crystal & symmetry & case & theory & remark & density of states within about 0.2 eV of the Fermi level [states/eV per atom] \\
\hline
FeB-type hafnium monosilicide(001) & - & d$_{slab}$ = 10.5 Å & PBE+SOC & - & 0.614 \\
WMo$_2$ intermetallic & Fmmm, no. 69 & (100)-oriented surface, d$_{slab}$ = 4.7 Å & r2SCAN & - & 1.301 \\
WMoGeSi$_3$(010) & Amm2, no. 38 & d$_{slab}$ = 4.6 Å & r2SCAN+rVV10 & - & 0.547 \\
ZrN & - & (10-10) film, about 11 Å thick, with As for the outermost N & r2SCAN & doubtful & 0.337 \\